First-principles data

1. 4H-SiC (P63mc, No. 186), Ir interstitial, 4H polytype, charge 0, spin 1/2, about C1 symmetry, nucleus: Si with 3 C at 1.81 to 2.03 Å and 1 Ir at 2.14 Å, 2.87 Å from the atom with the most spin: r2SCAN on HSE06 geometries (remark: the isotropic part lacks core polarization) ²⁹Si Fermi contact term -75.6 MHz, A_dip(²⁹Si) (A∥ = A_iso + 2A_dip) -3.97 MHz
2. zinc-blende SiGe (F-43m), Ga on Si's site next to interstitial H, an ordered alloy, charge -1, spin 1/2, about Cs symmetry, nucleus: Si with 4 Ge at 2.39 to 2.40 Å, 8.23 Å from the atom with the most spin, mean of 2 alike: PBEsol on HSE06 geometries (remark: this charge is never the stable one; probably depends on the cell's size; the isotropic part lacks core polarization) ²⁹Si Fermi contact term -19.0 MHz, A_dip(²⁹Si) (A∥ = A_iso + 2A_dip) -0.83 MHz
3. α-quartz SiO2, N-Na pair (N_O–Na_i), charge +1, spin 1/2, about C1 symmetry, nucleus: Si with 3 O at 1.60 to 1.61 Å and 1 N at 1.73 Å, 1.73 Å from the atom with the most spin: r2SCAN on HSE06 geometries (remark: the isotropic part lacks core polarization) ²⁹Si Fermi contact term 38.2 MHz, A_dip(²⁹Si) (A∥ = A_iso + 2A_dip) -0.66 MHz
4. diamond cubic Si (Fd-3m, No. 227), Bi-vacancy complex (Bi_Si–V_Si), charge +1, spin 1, about Cs symmetry, nucleus: Si with 4 Si at 2.36 to 2.37 Å, 3.83 Å from the atom with the most spin, mean of 2 alike: r2SCAN on HSE06 geometries (remark: the ground state is unsure; the isotropic part lacks core polarization) ²⁹Si Fermi contact term -12.1 MHz, A_dip(²⁹Si) (A∥ = A_iso + 2A_dip) -2.07 MHz
5. beta-Si3N4 (P63/m), vanadium (V, which isn't a vacancy) on Si's site, charge -2, spin 3/2, about Cs symmetry, nucleus: Si with 4 N at 1.64 to 1.75 Å, 3.14 Å from the atom with the most spin: DD-PBE0 on HSE06 geometries (remark: the isotropic part lacks core polarization) ²⁹Si Fermi contact term -6.57 MHz, A_dip(²⁹Si) (A∥ = A_iso + 2A_dip) 0.48 MHz
6. zircon-type HfSiO4, vanadium on the Hf site, charge 0, spin 1/2, about D2d symmetry, nucleus: Si with 4 O at 1.63 Å, 2.94 Å from the atom with the most spin, mean of 2 alike: PBEsol on HSE06 geometries (remark: the isotropic part lacks core polarization) ²⁹Si Fermi contact term -1.58 MHz, A_dip(²⁹Si) (A∥ = A_iso + 2A_dip) -0.64 MHz
7. sinoite (Si2N2O), Al-P pair (Al_Si–P_Si), charge +1, spin 1/2, about C1 symmetry, nucleus: Si with 1 O at 1.62 Å and 3 N at 1.70 to 1.76 Å, 1.76 Å from the atom with the most spin: HSE (remark: the isotropic part lacks core polarization) ²⁹Si Fermi contact term 25.2 MHz, A_dip(²⁹Si) (A∥ = A_iso + 2A_dip) 0.19 MHz